First-principles data

Compound  Space group  System  Theory  Remark  Result
PdH6C4O4  P21/m  -  r2SCAN and r2SCAN+rVV10  has imaginary modes  optical permittivity ε_opt 2.78; index of refraction (n) 1.67; refractive index anisotropy (Δn) 0.113; sub-bandgap reflectance 0.063; electronic dipole polarizability 14.4 Å³ per formula unit; wavenumber of the highest-lying longitudinal polar phonon 3181 1/cm
Ba2CeTaO6  C2/m  -  r2SCAN+U  -  mean atomic volume 16.0 Å3/atom
CaZnSnF6  P312  -  r²SCAN  has imaginary modes  optical permittivity ε_opt 2.68; index of refraction (n) 1.64; refractive index anisotropy (Δn) 0.005; sub-bandgap reflectance 0.058; electronic dipole polarizability 11.8 Å³ per formula unit; wavenumber of the highest-lying longitudinal polar phonon 458 1/cm
K2TcI6  P21/c  at 300 K  r2SCAN+rVV10  -  wavenumber below which vibrational modes carry 50% of the heat current 16 1/cm; wavenumber below which vibrational modes carry 90% of the heat current 101 1/cm